Calculations on cubic AcB6 (Im-3m, #229) with r2SCAN yield a ΔH_f of 0.0 eV per atom.

Calculations on YNb4TcRu4 (P4/m) with r2SCAN yield a ΔH_f of -0.3 eV per atom.

Calculations on tetragonal double perovskite WCaSr2O6 with HSE06 yield a ΔH_f of -2.8 eV per atom.

With r2SCAN, we obtain for monoclinic KSb3O5 (P21/c, #14) a ΔH_f of -1.5 eV per atom.

Calculations on trigonal InMgSbTe (P3m1, #156) with r2SCAN+rVV10 yield a ΔH_f of -0.5 eV per atom.

With r2SCAN+rVV10, we obtain for tetragonal In7Pd2Pr (I4/mmm, #139) a ΔH_f of -0.5 eV per atom.

With r2SCAN+D4, we obtain for tetragonal LuHS (P4/nmm, #129) a ΔH_f of -1.7 eV per atom.

With r2SCAN+rVV10, we obtain for tetragonal NaKSe (P4/nmm, #129) a ΔH_f of -1.3 eV per atom.

With PBE, we obtain for tetragonal Bi2Rh (I4/mcm, #140) a ΔH_f of -0.1 eV per atom.

Calculations on monoclinic FeTlSe2 (C2/m, #12) with r2SCAN yield a ΔH_f of -0.5 eV per atom.

With r2SCAN, we obtain for tetragonal MoHfSi (P4/nmm, #129) a ΔH_f of -0.6 eV per atom.

With r2SCAN, we obtain for cubic Al20V2Th (Fd-3m, #227) a ΔH_f of -0.2 eV per atom.

With r2SCAN, we obtain for LuPd2 (I4/mmm) a ΔH_f of -0.8 eV per atom.

With r2SCAN+D4, we obtain for chalcopyrite GaAgSe2 a ΔH_f of -0.5 eV per atom. Measurements on it find a formation enthalpy of -239.4 kJ/mol (298 K, EMF).

With r2SCAN+rVV10, we obtain for tetragonal ReLaN2 (P4/mmm, #123) a ΔH_f of -1.1 eV per atom.

With r2SCAN, we obtain for BaAc2PtO5 (P4/mbm) a ΔH_f of -2.8 eV per atom.